Simulation summary

CsSiAsTe (P63mc) by r2SCAN -> net moment 0.00 μB per atom
CoAl(BO3)2 (R32) by r2SCAN -> shear modulus 156 GPa, Young's modulus 383 GPa
Hg2ZnS3 (Imm2) by HSE06 -> calculated band gap 1.14 eV
rhombohedral C1 Re2 (R3m, No. 160) by r2SCAN, with independent particles -> film's extinction coefficient k at 365 nm 2.53, film's refractive index n at 365 nm 3.30
tetragonal As1 Au1 Cu3 (P4/nmm, No. 129) by r2SCAN+D4 -> net moment 0.00 μB per atom
tetragonal Ir2 Si2 Ta1 V1 (P-4m2, No. 115) by r2SCAN with the gap of HSE06, with independent particles -> film's extinction coefficient k at 365 nm 2.60, film's refractive index n at 365 nm 3.71
cubic Dy1 Mg2 Zn1 (F-43m, No. 216) by r2SCAN, Reuss's bound at 300 K -> Reuss bulk modulus at 300 K by r2SCAN 49.5 GPa
monoclinic Cd1 Cs2 Ge1 Te4 (001) (C2, No. 5) by r2SCAN+rVV10 -> surface energy 0.15 J/m²